Computed values

| crystal | space group | system | method | computed band gap [eV] |
|---|---|---|---|---|
| Pb3Hg3SeS5 | Cm | - | MN12-SX | 1.6 |
| Zn5SeTe4 | I-4m2 | (100) surface, 4.2 Å film | HISS | 3.2 |
| CdZn2O3 | Cc | (010) surface, 15.1 Å film | PBEsol | 0.5 |
| LiAgMoO₄(1 0 0) | I4̄, #82 | film thickness 10.1 Å | HSEsol | 4.3 |
| La2Y3PdPt | P-1 | - | r²SCAN | 0.0 |
| TlSe-type In₀.₅Ga₀.₅Te(1 0 0) | - | film thickness 4.1 Å | HSE06 | 1.0 |
| Pd2ZnIn | Fm-3m | - | HSE06 | 0.0 |
| SnZnHg₂S₄ | P4̄2m, #111 | - | evGW0@PBEsol | 0.7 |
| Sc₂InS | - | film, in (112̄0) orientation,, slab thickness of about 9 Å, indexed in the ordered cell, S atoms nearest the surface replaced with O | HSE06 | 0.0 |
| LiTa₃O₈ | P2₁/c, #14 | - | vdW-DF-cx | 3.6 |
| In₂AlPAs₂ | Pm, #6 | - | TPSSh | 1.2 |
| Ba₂InO₃Br(1 0 0) | P4/nmm, #129 | film thickness 6.4 Å | PBEsol | 1.5 |